Calculated properties

Formula	System	Theory	Remark	Result
[Sn(C6H6O7)(OH)2(H2O)2](aq)	distorted octahedral, singlet, ligand bound by 1 alcohol O and 1 carboxyl O, protonated at carboxyl O ×2; ligand, in any protonation state: citrate	B3LYP-D4/C-PCM with no outer waters	-	r(O–H) for the most positive H 0.975 Å; ZPVE 545.3 kJ mol⁻¹; CN(Sn) 6
[Ga(NH3)(OH)(H2O)4]²⁺ in aqueous solution	geometry: octahedral, multiplicity: 1	B3LYP-D4/C-PCM with no outer waters	-	r(O–H) for the most positive H 0.973 Å; ZPVE 399.0 kJ mol⁻¹; CN(Ga) 6
[SbOCl(OH)4]²⁻ anion in water	geometry: octahedral, multiplicity: 1	B3LYP-D4/C-PCM with no outer waters	-	r(O–H) for the most positive H 0.970 Å; ZPVE 144.7 kJ mol⁻¹; CN(Sb) 6
[Mn(HO2)2(H2O)4](aq)	octahedral, sextet, ligand bound by 2 O, protonated at O ×2; ligand, in any protonation state: peroxide	B3LYP-D4/C-PCM with no outer waters	-	r(O–H) for the most positive H 0.971 Å; ZPVE 337.7 kJ mol⁻¹; CN(Mn) 6
[Co(C6H4N3)(H2O)5]²⁺ in aqueous solution	octahedral, quintet, ligand bound by 1 ring N; ligand, in any protonation state: benzotriazole	B3LYP-D4/C-PCM with no outer waters	a ligand is largely a radical, so the oxidation state is only formal	r(O–H) for the most positive H 0.971 Å; ZPVE 567.7 kJ mol⁻¹; CN(Co) 6
[Sb(C2H4NO2)(OH)2(H2O)](aq)	roughly square pyramidal, singlet, ligand bound by 1 amine N and 1 carboxyl O; ligand, in any protonation state: glycinate	B3LYP-D4/C-PCM with no outer waters	-	r(O–H) for the most positive H 0.970 Å; ZPVE 309.3 kJ mol⁻¹; CN(Sb) 5
[Ru(C2H5O7P2)(H2O)4](aq)	octahedral, doublet, ligand bound by 2 phosphoryl O, protonated at alcohol O and phosphoryl O; ligand, in any protonation state: 1-hydroxyethane-1,1-diphosphonate	B3LYP-D4/C-PCM with no outer waters	-	r(O–H) for the most positive H 0.973 Å; ZPVE 524.6 kJ mol⁻¹; CN(Ru) 6
[Pb(C2O4)(H2O)2](aq)	distorted seesaw, singlet, ligand bound by 2 carboxyl O; ligand, in any protonation state: oxalate	B3LYP-D4/C-PCM with no outer waters	-	r(O–H) for the most positive H 0.972 Å; ZPVE 189.0 kJ mol⁻¹; CN(Pb) 4
aqueous [In(HPO4)(H2O)5]⁺ ion	octahedral, singlet, ligand bound by 1 phosphoryl O, protonated at phosphoryl O; ligand, in any protonation state: phosphate	B3LYP-D4/C-PCM with no outer waters	-	r(O–H) for the most positive H 0.974 Å; ZPVE 397.6 kJ mol⁻¹; CN(In) 6
aqueous [Fe(C5H7O2)(OH)(H2O)3]⁺ ion	octahedral, sextet, ligand bound by 2 carbonyl O; ligand, in any protonation state: acetylacetonate	B3LYP-D4/C-PCM with no outer waters	-	r(O–H) for the most positive H 0.972 Å; ZPVE 518.0 kJ mol⁻¹; CN(Fe) 6